Simulation summary

compound  symmetry  system  theory  remark  E_surf [J m⁻²]
(211) Au3Cd surface  Pm-3m  -  r2SCAN  -  0.87
(001) Zr2NiGe2 surface  C2/m  NSP calculation  r2SCAN  -  1.74
LuTa3O9  P21/m  (10-2) surface  r2SCAN+rVV10  -  1.15
(111) SrSc2Te4 surface  Pnma  -  r2SCAN  -  0.55
(201) Be2Sn2AsP3 surface  C2  -  r2SCAN+rVV10  -  1.17
(110) La2Pd2O5 surface  P42/m  -  r2SCAN  -  1.26
(114) Be2PbSiAs4 surface  I-4  -  r2SCAN  -  0.77
(110) Li2AuGa surface  F-43m  -  r2SCAN  -  0.88
(311) TiV2O4 surface  Fd-3m  -  r2SCAN+rVV10  may be polar  1.81
Bi2OSe2  C2/m  (100) surface  r2SCAN+rVV10  -  0.25
(0001) ThAl3 surface  P63/mmc  -  r2SCAN  -  1.31
(101) Ca2LaAgF8 surface  I4/mmm  -  r2SCAN  -  0.61